compound; symmetry; system; functional; remark; highest-frequency Γ mode without LO–TO splitting [1/cm]
monoclinic NaOH; -; -; PBEsol; without LO-TO splitting; 3758
GaSe; -; 2D form, uniaxial strain ε_xx = +1%, x ∥ shortest lattice vector; PET-MAD-S 1.6 (machine-learned potential); without LO-TO splitting; 299
In2CH2; I-4m2; -; PET-OMAD-S (machine-learned potential); without LO-TO splitting; 1322
IrSeTe; Pmn2_1, #31; -; PET-MAD-S 1.6 (machine-learned potential); without LO-TO splitting; 224